{"compound": "HfZrO4", "space_group": "Pc", "system": "C on O's site next to N on O's site, polar orthorhombic phase, Hf and Zr in alternate (001) planes, charge +3, on the O site with 2 Hf at 2.04 to 2.13 Å and 1 Zr at 2.17 Å and the O site with 2 Hf at 2.13 to 2.25 Å and 2 Zr at 2.13 to 2.26 Å", "method": "r2SCAN", "Bader partial charge q on one zirconium atom lying 3.0 Å from the defect center [e]": 2.65, "Bader partial charge q on one oxygen atom lying 3.1 Å from the defect center [e]": -1.33, "mean Bader charge per atom for 2 O atoms lying 3.3 Å from the defect center [e]": -1.35, "Bader partial charge q on one hafnium atom lying 3.3 Å from the defect center [e]": 2.65, "Bader partial charge q on one oxygen atom lying 3.4 Å from the defect center [e]": -1.35, "Bader partial charge q on one zirconium atom lying 3.6 Å from the defect center [e]": 2.67}
{"compound": "bare monoclinic ZrO2(-111)", "system": "surface Zr atom (bonded to 6 O, and to O of the adsorbate; 1.4 Å below the adsorbate-free surface's top heavy atom; one of 2 alike) beside reacted hexafluoroacetylacetone (enol) (split into C5HF6O2 (on Zr) and H (on O)), coverage 0.75 per nm²", "method": "r²SCAN on r²SCAN+rVV10 geometries", "remark": "other products may be lower", "ground-state Bader charge of Zr [e]": 2.65, "q_Bader(Zr) with the core hole (hole charge included) [e]": 2.70, "range (max − min) of Zr 3d5/2 shifts over like atoms in the initial-state approximation [eV]": 0.07}